Computed values

| Formula | System | Functional | Remark | Average a-axis dynamical effective charge of calcium [e] | ⟨Z*bb⟩ of Ca [e] | ⟨Z*cc⟩ of Ca [e] | Average a-axis dynamical effective charge of lanthanum [e] | ⟨Z*bb⟩ of La [e] | ⟨Z*cc⟩ of La [e] |
|---|---|---|---|---|---|---|---|---|---|
| perovskite CaTiO3 with 1 La and 1 Li both substituting for Ca per 8 formula units | lowest-energy configuration found, zero stress, space group Pm, pseudocubic axes with a ≤ b ≤ c | PBEsol on r2SCAN+rVV10 geometries | not checked against measurements | 2.45 | 2.39 | 2.55 | 4.02 | 4.40 | 4.02 |